formula & symmetry & system & functional & remark & result \\
\hline
monoclinic HfSnO4 & C2/c & - & r2SCAN & - & shortest center-to-vertex distance in the O coordination polyhedron 1.991 Å; longest O–neighbour distance in the first coordination sphere 2.216 Å \\
orthorhombic scandium niobate & Cmc2_1 & (001)-plane biaxial strain: +2.4%, cell clamped out of plane & HSE06 & doubtful: two programs disagree under PBEsol & shortest center-to-vertex distance in the O coordination polyhedron 1.780 Å \\
monoclinic SrLaO4 & Cm & biaxially strained by +0.75% in the (100) plane & r2SCAN & doubtful: two programs disagree under PBEsol & shortest center-to-vertex distance in the O coordination polyhedron 1.368 Å \\
monoclinic AlNbO4 & C2/m & +1.5% uniaxial strain along [010] & r2SCAN & doubtful: two programs disagree under PBEsol & shortest center-to-vertex distance in the O coordination polyhedron 1.792 Å \\
monoclinic magnesium metastannate & P2_1/m & - & r2SCAN+D3(BJ) & - & shortest center-to-vertex distance in the O coordination polyhedron 1.937 Å; longest O–neighbour distance in the first coordination sphere 2.192 Å \\
IO2F & Cc & - & rVV10 & - & shortest center-to-vertex distance in the O coordination polyhedron 1.791 Å; longest O–neighbour distance in the first coordination sphere 1.896 Å \\
monoclinic Ba2BiSbO6 & C2/m & - & r2SCAN & - & shortest center-to-vertex distance in the O coordination polyhedron 2.001 Å; longest O–neighbour distance in the first coordination sphere 2.001 Å \\
rhombohedral BaTa2As2O11 & R-3m & - & r2SCAN & doubtful: two programs disagree under PBEsol & shortest center-to-vertex distance in the O coordination polyhedron 1.650 Å \\
orthorhombic bismuth tungstate & Aea2 & - & r2SCAN & doubtful: two programs disagree under PBEsol & shortest center-to-vertex distance in the O coordination polyhedron 1.793 Å \\
HfZr2TiO8 & Pm & - & r2SCAN & - & shortest center-to-vertex distance in the O coordination polyhedron 1.799 Å; longest O–neighbour distance in the first coordination sphere 2.172 Å \\
monoclinic scandium vanadate & P2/c & - & r2SCAN & - & shortest center-to-vertex distance in the O coordination polyhedron 1.706 Å; longest O–neighbour distance in the first coordination sphere 1.861 Å \\